Computed values

- orthorhombic In2PdBa (Cmcm, no. 63): r²SCAN+rVV10, from the optical spectrum Drude plasma frequency 3.91 eV
- orthorhombic Zn3Cs2S4 (Ibam, no. 72): hybrid DFT (HSE06) computed direct gap Eg^dir 3.99 eV, computed band gap including spin-orbit coupling 3.95 eV
- alpha-TaBiO4: DD-RSH-CAM with spin-orbit coupling offset of the lowest direct gap above the band gap calculated with DD-RSH-CAM 0.05 eV
- rhombohedral Sr2F5 (R3m, no. 160): DFT (r2SCAN) (remark: the magnetic order is undecided) site magnetic moment (max.) 0.58 μB, magnetisation μ0M 0.12 T, lowest energy among non-FM spin configurations, referenced to FM 0.0 meV per magnetic atom
- rhombohedral ScAuS2 (R-3m, no. 166): a fit to the RPA's screening (on r²SCAN's bands) inverse screening length 1.28 Å⁻¹
- α-IrV (Cmmm, no. 65): DFT (PBEsol) calculated density 15.11 g/cm^3, decomposition energy (negative if stable) -17 meV/atom, DOS at the Fermi level 0.64 per eV per atom
- orthorhombic Ti2SrO5 (Cmcm, no. 63): DFT (r2SCAN) net spin moment 0.00 μB per atom
- tetragonal Zr3P (100) surface (P42/n, no. 86): DFT (r2SCAN) workfunction 3.34 eV
- xenotime YPO4 (I41/amd): r²SCAN0 net spin moment 0.00 μB per atom
- moganite (SiO2): r²SCAN+rVV10 enthalpy of formation -3.05 eV atom⁻¹; vs measured: SiO2 (alpha, P3121): formation enthalpy = -910.94 kJ/mol, or -3.1471 eV/atom (298 K)
- OsGa (Pm-3m): DFT (r2SCAN) average volume per atom 13.8 Å³ per atom
- orthorhombic Sn2Ni3 (Pnma, no. 62): DFT (r2SCAN) r2SCAN product λ⟨ω²⟩ of EPC constant and mean square phonon frequency 75 meV², logarithmically averaged phonon energy ħω_log 15.8 meV
- trigonal Ti12Cu9Er2O36 (P-3, no. 147): r²SCAN+U (remark: 4f moments left out) site magnetic moment (max.) 0.69 μB, magnetisation μ0M 0.00 T, lowest energy among non-FM spin configurations, referenced to FM -3 meV per magnetic atom
- monoclinic AsS2 (P21, no. 4): r²SCAN+rVV10 lattice contribution to the thermal conductivity along a at 300 K (Boltzmann transport, r2SCAN functional) 1.68 W/m·K, lattice thermal cond. κ_latt ∥ b (T = 300 K, r2SCAN, Boltzmann eq.) 1.21 W/m·K, lattice thermal conductivity along the c axis at 300 K (BTE, r2SCAN) 1.93 W/m·K, phonon mean-free-path at a normalised accumulated thermal conductivity of 0.5 at 300 K (Peierls–Boltzmann equation, r²SCAN) 25.2 nm, lattice contribution to the thermal conductivity at 300 K (directional average, single isotope per element, r2SCAN + BTE) 1.69 W/m·K, four-phonon contribution to the total scattering rate of heat-carrying phonons at 300 K (BTE, r2SCAN) 6.0 %
- trigonal ordered MoTe0.5Se1.5 (P3m1, no. 156): HSE06 with spin-orbit coupling where it matters electron effective mass m* 0.61 m₀
- Cd(OH)Br (P63mc), (20-21) surface: r²SCAN+rVV10 surface energy σ 0.44 J/m²
- orthorhombic TcMg2Sc3 (Cmmm, no. 65): phonons alone in r²SCAN, at 300 K conduction-electron mean free path at 300 K calculated with r2SCAN plus any correction for spin-orbit interaction 4.7 nm, resistivity due to electron-phonon scattering at 300 K 47.59 micro-ohm cm
- Dy6NpO12 (R-3): DFT (r2SCAN) (remark: 4f moments left out; the magnetic order is undecided) net spin moment 0.05 μB per atom
- monoclinic CaSr3N2Cl2 (Cm, no. 8): DFT (r2SCAN) enthalpy of formation -1.71 eV atom⁻¹
- Sb3AsS6 (Pmn21): DFT (r2SCAN) optical dielectric constant calculated with r2SCAN 11.39
- TiGeO3 (R-3): r²SCAN+U+rVV10 four-phonon contribution to the total scattering rate of heat-carrying phonons at 300 K (BTE, r2SCAN+U) 7.5 %, phonon mean free path at 50% cumulative lattice thermal conductivity at 300 K (BTE, r2SCAN+U) 158.5 nm, average κL at 300 K without isotope scattering (r2SCAN+U, phonon BTE) 12.08 W/m·K
- hexagonal InV2C (P63/mmc, no. 194): DFT (r2SCAN) rigidity modulus 113 GPa, Young's modulus 276 GPa
- KLiO (Cmce), temperature: 300, bands: hse06, carriers: electrons, doping: 19: r²SCAN's bands fitted to HSE06's (without spin-orbit coupling) HSE06 bandgap used in the calculation 4.13 eV
- CsPdBi (P21/m): r²SCAN+rVV10 average volume per atom 34.7 Å³ per atom
- orthorhombic TaCu3Te2S2 (Cmm2, no. 35): HSEsol static dielectric constant κ 6.9
- monoclinic Zn2CdTe3 (Cc, no. 9): derived from AMSET without the carriers' screening of phonons (r²SCAN's bands fitted to HSE06's, with spin-orbit coupling), and from the phonons' Boltzmann equation (r²SCAN+rVV10) maximum p-type thermoelectric figure of merit at 300 K (calculated κL) 0.0381
- orthorhombic W3Y2O12: DFT (r2SCAN) average volume per atom 21.1 Å³ per atom
- monoclinic Ni3Mo2O11Te (C2/m, no. 12): r²SCAN+U phonon mean free path at 50% cumulative lattice thermal conductivity at 300 K (BTE, r2SCAN+U) 45.7 nm, four-phonon contribution to the total scattering rate of heat-carrying phonons at 300 K (BTE, r2SCAN+U) 4.9 %
- cubic Mg2Ge3O8 (P4332, no. 212), temperature: 300: DFT (r2SCAN) lattice thermal conductivity along the c axis at 300 K (BTE, r2SCAN) 12.23 W/m·K
- LiNbO3-type TiMgO3 (R3c, no. 161): Boltzmann equation in r²SCAN relative coherence contribution to the lattice thermal conductivity at 600 K (BTE, r2SCAN) 14.31 %, ratio of largest to smallest principal lattice thermal conductivity at 600 K from the phonon Boltzmann equation at the r²SCAN level 1.07, lattice thermal conductivity along the least conductive direction at 600 K (BTE, r2SCAN) 5.83 W/m·K, average phonon linewidth-to-frequency ratio at 600 K from the Boltzmann transport equation with r2SCAN 3.15 %, average κL (r2SCAN, 600 K) 6.09 W/m·K
- cubic Ga6Ir7Y4 (211) surface (Im-3m, no. 229): DFT (r2SCAN) workfunction 3.65 eV
- orthorhombic Ta2Ba2O7 (Cmcm, no. 63): r²SCANh computed direct gap Eg^dir 4.30 eV, calculated density 7.68 g/cm^3, decomposition energy (negative if stable) 14 meV/atom